Computed values

monoclinic hafnia (P21/c, monoclinic), Ta_Hf-Y_Hf complex, global-minimum configuration found for each charge state / HSE06 hybrid DFT (remark: not checked against measurements) / relaxation volume in charge state 0 3.2 Å³ / biaxial strain coefficient of the formation energy, (001) plane, tensile strain positive, charge state q = 0 -51 meV/% / strain coefficient of the formation energy for uniaxial stress along [100], tension positive, charge state q = 0 -19 meV/%
ZnTe (zinc telluride), Sn_Zn center, global-minimum configuration found for each charge state / r2SCAN meta-GGA (remark: not checked against measurements) / relaxation volume (charge state +2, electron reservoir at the VBM) 26.5 Å³ / relaxation volume at charge +2, Fermi level at the bottom of the conduction band 58.8 Å³ / slope of defect formation energy vs. (001) biaxial tensile strain, charge state +2, Fermi level at VBM -75 meV/% / dE_f/dε (uniaxial stress ∥ [110], tensile ε > 0, q = +2, EF = E_VBM) -37 meV/%
MgO (magnesium oxide), B_Mg-Sc_Mg complex, global-minimum configuration found for each charge state / HSE06 hybrid DFT (remark: not checked against measurements) / relaxation volume (charge state +2, electron reservoir at the VBM) 8.1 Å³ / relaxation volume at charge +2, Fermi level at the bottom of the conduction band 28.8 Å³ / lower bound over defect orientations of the formation energy change per unit tensile biaxial strain in the (001) plane, charge +2, Fermi level at VBM -120 meV/% / upper bound over defect orientations of the formation energy change per unit tensile biaxial strain in the (001) plane, charge +2, Fermi level at VBM -105 meV/% / strain derivative of the defect formation energy for uniaxial stress along [110] (tensile strain positive), charge state +2, EF at the VBM, minimum over defect orientations -79 meV/% / max. dE_f/dε over orientations (uniaxial stress ∥ [110], tensile ε > 0, q = +2, EF = E_VBM) -32 meV/%
RuSi (ruthenium monosilicide) (Pm-3m, cubic), bromine trapped by the silicon vacancy, Br adjacent to 8 Ru and 6 Si / r2SCAN meta-GGA (remark: rough, from a coarse k-mesh) / relaxation volume 9.4 Å³
GaAs (gallium arsenide), Si_Ga-V_Ga complex, global-minimum configuration found for each charge state / r2SCAN meta-GGA (remark: the spin is unsure) / relaxation volume in charge state 0 -17.0 Å³ / biaxial strain coefficient of the defect formation energy ((001) plane, tensile positive), lowest value over all orientations, charge state 0 59 meV/% / largest (most positive or least negative) strain derivative of the formation energy among defect orientations, (001) biaxial tension, q = 0 102 meV/% / strain derivative of the defect formation energy for uniaxial stress along [110] (tensile strain positive), charge state 0, minimum over defect orientations -3 meV/% / strain sensitivity of the defect formation energy under [110] uniaxial tensile stress, signed maximum over orientations (q = 0) 65 meV/%
cubic boron arsenide, S_i center, at the energy minimum of the migration path / r2SCAN meta-GGA (remark: not checked against measurements) / relaxation volume in charge state 0 23.1 Å³
GaN (gallium nitride), Be_Ga-P_N complex, global-minimum configuration found for each charge state / r2SCAN meta-GGA (remark: not checked against measurements) / relaxation volume in charge state 0 6.1 Å³ / biaxial strain coefficient of the formation energy, (001) plane, tensile strain positive, charge state q = 0 -91 meV/% / strain derivative of the defect formation energy for uniaxial stress along [100] (tensile strain positive), charge state 0, minimum over defect orientations -45 meV/% / strain sensitivity of the defect formation energy under [100] uniaxial tensile stress, signed maximum over orientations (q = 0) -24 meV/%
cubic indium(III) oxide, C_O-Sn_In complex, global-minimum configuration found for each charge state / r2SCAN meta-GGA (remark: not checked against measurements) / relaxation volume in charge state 0 3.4 Å³
VSi2 (vanadium disilicide) (P6222, hexagonal), F_i center, lowest-energy site, F coordinated by 1 Si and 2 V / r2SCAN meta-GGA (remark: rough, from a coarse k-mesh) / relaxation volume 14.3 Å³
HfZrO4 (Pc), La on Zr's site next to Sr on Hf's site, an ordered alloy, in its lowest form at each charge / DD-r2SCAN (remark: not checked against measurements) / relaxation volume (charge state -1, electron reservoir at the VBM) 28.4 Å³ / relaxation volume at charge -1, Fermi level at the bottom of the conduction band 26.3 Å³ / slope of defect formation energy vs. (001) biaxial tensile strain, charge state -1, Fermi level at VBM -488 meV/% / dE_f/dε (uniaxial stress ∥ [100], tensile ε > 0, q = -1, EF = E_VBM) -73 meV/%
sapphire (aluminum oxide), Hf_Al-H_i complex, global-minimum configuration found for each charge state / r2SCAN meta-GGA (remark: not checked against measurements) / relaxation volume in charge state 0 12.7 Å³ / biaxial strain coefficient of the formation energy, (001) plane, tensile strain positive, charge state q = 0 -432 meV/% / strain coefficient of the formation energy for uniaxial stress along [100], tension positive, charge state q = 0 -152 meV/%
InP (indium phosphide), C_P-P_In complex, global-minimum configuration found for each charge state / DD-r2SCAN / relaxation volume (charge state +1, electron reservoir at the VBM) -41.2 Å³ / relaxation volume at charge +1, Fermi level at the bottom of the conduction band -27.2 Å³ / slope of defect formation energy vs. (001) biaxial tensile strain, charge state +1, Fermi level at VBM 166 meV/% / strain derivative of the defect formation energy for uniaxial stress along [110] (tensile strain positive), charge state +1, EF at the VBM, minimum over defect orientations 73 meV/% / max. dE_f/dε over orientations (uniaxial stress ∥ [110], tensile ε > 0, q = +1, EF = E_VBM) 92 meV/%
bromellite (beryllium oxide), Hf_i center, at the energy minimum of the migration path / HSE06 hybrid DFT (remark: a rival form or path lies close; not checked against measurements) / relaxation volume (charge state +2, electron reservoir at the VBM) 24.7 Å³ / relaxation volume at charge +2, Fermi level at the bottom of the conduction band 40.8 Å³
Si (silicon), Te_Si-V_Si complex, global-minimum configuration found for each charge state / HSE06 hybrid DFT / relaxation volume (charge state +1, electron reservoir at the VBM) -5.2 Å³ / relaxation volume at charge +1, Fermi level at the bottom of the conduction band -8.1 Å³ / lower bound over defect orientations of the formation energy change per unit tensile biaxial strain in the (001) plane, charge +1, Fermi level at VBM -17 meV/% / upper bound over defect orientations of the formation energy change per unit tensile biaxial strain in the (001) plane, charge +1, Fermi level at VBM 155 meV/% / strain derivative of the defect formation energy for uniaxial stress along [110] (tensile strain positive), charge state +1, EF at the VBM, minimum over defect orientations -26 meV/% / max. dE_f/dε over orientations (uniaxial stress ∥ [110], tensile ε > 0, q = +1, EF = E_VBM) 171 meV/%
Mo3Al intermetallic (Pm-3n, cubic), carbon trapped by the aluminum vacancy, C at a site neighboring 6 Mo / r2SCAN meta-GGA (remark: rough, from a coarse k-mesh) / relaxation volume -5.0 Å³
IrO2 (P42/mnm), S migration by the interstitial mechanism, at rest S takes a site of O and pushes that atom out, at the highest saddle for diffusion along [001], S next to 3 O and 2 Ir / r2SCAN meta-GGA (remark: rough, from a coarse k-mesh) / relaxation volume 9.4 Å³